{"formula": "amorphous phase of HfSiO4", "case": "reaction Hf-O + HCl → Hf-Cl + H-O of one molecule with one Hf-O bond, site-averaged over 2 representative bonds", "xc": "r2SCAN on r2SCAN+rVV10 geometries", "remark": "barely checked against measurements; a learned potential made the glass; probably about 0.2 eV too low, to judge by coupled cluster on molecules; the search is unsure in glasses with a metal; many such bonds gave no path; the molecule may have easier ways to react; at some sites the attacked bond doesn't fully break", "transition-state energy relative to the gas-phase molecule and pristine glass [eV]": 1.06}
{"formula": "clean Cu(100)", "case": "ordered monolayer of the alkyne C10H18 (R-C≡CH → RCC* + ½ H2, R = octyl), 2-molecule cell, 4.51 molecules/nm²", "xc": "rev-vdW-DF2", "remark": "this kind of calculation missed its lab check", "monolayer thickness (top atom of the uncoated surface to top atom of the molecules, excluding H) [Å]": 9.9}
{"formula": "cluster of 5 Rh atoms on a MoS2 monolayer", "case": "most stable cluster geometry obtained, surface reaction not included", "xc": "r2SCAN+rVV10", "remark": "this method missed its lab check; rests on an intact structure that is metastable against reacting with the surface", "fragmentation energy into adsorbed clusters of 3 and 2 atoms [eV]": 1.40}
{"formula": "wet-chemical step in which aqueous OH⁻ breaks the Si-F bond on post-halogen-etch silicon (modeled as the cluster Si(SiH3)3-F)", "case": "no further explicit waters, etchant at 1 mol/L, associative path", "xc": "r2SCAN-D4/SMD//B3LYP-D4", "remark": "this method missed its lab check; with so few waters the separated reactants lie too high, so the etchant seems too reactive", "ΔG(separated reactants → reactant complex) at 25 °C [kJ/mol]": 16.7, "free energy of the adduct intermediate relative to the isolated reactants at 25 °C [kJ/mol]": -79.0, "ΔG_TS2 relative to the free reactants (Si-F breaking, T = 25 °C) [kJ/mol]": -47.5, "Gibbs free energy of the product complex relative to the separated reactants at 25 °C [kJ/mol]": -76.8}